When tetragonal ordered LiI0.5Br0.5 in P4/mmm is calculated with r2SCAN (remark: doubtful), the hole mass (harmonic mean over directions) is 0.937 m_e. When monoclinic SnPbSi in Pm (at the lattice parameters of SnGeSi) is calculated with PBE, the density of states within about 0.4 eV of the Fermi level is 0.483 states/eV per atom. When tetragonal Sr2PtTeO6 in I4/m (biaxial ε∥ = +1.5%, (100) plane) is calculated with PBE, the energy relative to the unstrained cell is 3.747 meV/atom and the mean in-plane stress, positive in tension is 2.987 GPa. We ran LAK on trigonal PbMgSe2 in P3m1 (2 GPa) and found that its volume is 31.5 Å³ per atom. We ran HSE06 on a 2D slab of ZrSeTe and found that its calculated band gap is 1.11 eV. We ran PBEsol on hexagonal Zr3W2Si3 in P6_3/mcm and found that its lattice constant a is 7.672 Å, its lattice constant c is 5.233 Å, its density is 9.034 g/cm³, its mean distance to the nearest neighbour is 2.664 Å, its shortest distance from Si to its first shell of neighbours is 2.679 Å and its longest distance from Si to its first shell of neighbours is 3.042 Å. When tetragonal ordered W0.5Mo0.5O3 in P4/mmm (ordered P4/mmm structure with 67% unlike-atom pairs) is calculated with MACE-MPA-0 (machine-learned potential), the energy relative to the Fm-3m order is 1.294 meV/atom. We ran GLLB-SC on tetragonal CuGaI4 in I-4 (biaxial ε∥ = +0.75%, (001) plane) and found that its mean electron effective mass is 0.79 electron masses. When orthorhombic ordered SnS0.5Se0.5 in Pmn2_1 is calculated with rev-vdW-DF2, the lattice constant a is 4.111 Å, the lattice constant b is 11.52 Å, the lattice constant c is 4.414 Å, the density is 5.534 g/cm³, the mean distance to the nearest neighbour is 2.713 Å and the shortest distance from Sn to its first shell of neighbours is 2.639 Å. We ran PBE on ZrSiN2 in Pmmn and found that its density of states within about 0.2 eV of the Fermi level is 0.224 states/eV per atom. We ran PET-OMAD-S (machine-learned potential) on orthorhombic TiNb2CN2 in Imm2 (+2.25% [001] uniaxial strain) and found that its volume is 10.4 Å³ per atom. When monoclinic ordered NbAs0.5P0.5 in Cm is calculated with PBE, the formation energy is -0.86 eV per atom.